DFT results

Calculations on an As atom (bonded to 1 As at 2.48 Å, 2 Ga at 2.49 to 2.52 Å and 1 Al at 2.77 Å; 0.0 Å from the defect's centre; 1.0 Å into the GaAs from the interface) at an As dangling bond (backed by two Ga and one Al) (charge +1; 1.0 Å into the GaAs from the interface) in a stack of Al$_2$O$_3$ on GaAs(001) (As-term.) with r2SCAN ΔSCF on HSE06 geometries (remark: atoms' shifts narrowly missed their lab check; one small model of the interface) yield an As 3d CLS vs. the mean BE in the defect-free GaAs interior of 0.41 eV.